4H-SiC, N incorporated on the C sublattice neighboring P incorporated on the Si sublattice (N_C–P_Si), in its lowest form at each charge
functional: DD-r²SCAN
remark: not checked against measurements
lowest principal elastic dipole moment at charge 0 (positive sign: defect expands the lattice): -4.8 eV
median of the three elastic dipole tensor eigenvalues for the defect with charge 0 (positive when the crystal tends to expand): -3.9 eV
elastic dipole tensor, max. principal value (q = 0, > 0 for expansion): 10.3 eV

GaN (gallium nitride), Hf incorporated on the Ga sublattice neighboring a Ga vacancy (Hf_Ga–V_Ga), in the lowest form on its migration path
functional: HSE06 hybrid DFT
remark: a rival form or path lies close; not checked against measurements
minimum principal component of the elastic dipole tensor, charge state -2, Fermi level at the valence band maximum (positive for expansion): 4.0 eV
intermediate principal value of the elastic dipole tensor (positive = expansive) for charge state -2, Fermi level at the VBM: 13.1 eV
largest principal value of the elastic dipole tensor in charge state -2 with the Fermi level at the VBM (positive for lattice expansion): 14.4 eV

InP (indium phosphide), B incorporated on the In sublattice neighboring a H interstitial defect (B_In–H_i), in its lowest form at each charge
functional: DD-r²SCAN
minimum principal component of the elastic dipole tensor, charge state -1, Fermi level at the valence band maximum (positive for expansion): -14.5 eV
intermediate principal value of the elastic dipole tensor (positive = expansive) for charge state -1, Fermi level at the VBM: -14.5 eV
largest principal value of the elastic dipole tensor in charge state -1 with the Fermi level at the VBM (positive for lattice expansion): -4.0 eV

hcp Ti, substitutional Ta (Ta_Ti)
functional: RPBE
remark: the same calculation in PBEsol missed its lab check
lowest principal elastic dipole moment (positive sign: defect expands the lattice): 0.3 eV
middle principal value of the elastic dipole tensor Pij (positive = expands the crystal): 0.3 eV
elastic dipole tensor, max. principal value (> 0 for expansion): 1.4 eV

L12 Al3Sc [Pm-3m, no. 221], Be incorporated on the Al sublattice (Be_Al)
functional: r2SCAN meta-GGA
remark: not checked against measurements
lowest principal elastic dipole moment (positive sign: defect expands the lattice): -3.2 eV
middle principal value of the elastic dipole tensor Pij (positive = expands the crystal): -3.2 eV
elastic dipole tensor, max. principal value (> 0 for expansion): -3.0 eV

diamond cubic Si [Fd-3m], vacancy of Si next to interstitial Cl, in its lowest form at each charge
functional: DD-r²SCAN
remark: the spin is unsure
minimum principal component of the elastic dipole tensor, charge state +1, Fermi level at the valence band maximum (positive for expansion): 2.7 eV
intermediate principal value of the elastic dipole tensor (positive = expansive) for charge state +1, Fermi level at the VBM: 7.5 eV
largest principal value of the elastic dipole tensor in charge state +1 with the Fermi level at the VBM (positive for lattice expansion): 10.0 eV

HfO2 [Pca21], interstitial Ag, in the lowest form on its migration path
functional: r2SCAN meta-GGA
remark: a rival form or path lies close; not checked against measurements
minimum principal component of the elastic dipole tensor, charge state +1, Fermi level at the valence band maximum (positive for expansion): 20.0 eV
intermediate principal value of the elastic dipole tensor (positive = expansive) for charge state +1, Fermi level at the VBM: 22.9 eV
largest principal value of the elastic dipole tensor in charge state +1 with the Fermi level at the VBM (positive for lattice expansion): 30.1 eV

cubic C [Fd-3m, no. 227], substitutional Ge neighboring a H interstitial defect (Ge_C–H_i), in its lowest form at each charge
functional: r2SCAN meta-GGA
minimum principal component of the elastic dipole tensor, charge state +1, Fermi level at the valence band maximum (positive for expansion): 35.4 eV
intermediate principal value of the elastic dipole tensor (positive = expansive) for charge state +1, Fermi level at the VBM: 35.8 eV
largest principal value of the elastic dipole tensor in charge state +1 with the Fermi level at the VBM (positive for lattice expansion): 59.1 eV